Simulation summary

tetragonal La2Pt3Al4Sn (space group #115), neutral aluminum vacancy defect (site 3 of 3), vs. pure elements, 30 atoms/cell by PET-OMat-S (machine-learned potential) → formation energy E_f 0.89 eV
cubic WFe3 (space group #221), (111)-oriented surface, film thickness 6.2 Å by LDA → DOS within ~0.2 eV of EF 1.338 states/eV per atom, spin polarization near EF -0.42 %, largest atomic spin magnetic moment 0.865 Bohr magnetons
monoclinic Sr2ZnPBi (space group #11), (010)-oriented surface, film thickness 8.9 Å by HSE06 → electron affinity (EA) 3.03 eV
trigonal SrCa2O3 (space group #164), (10-10)-oriented surface, film thickness 9.0 Å by sX-LDA → valence band maximum below the vacuum level 3.62 eV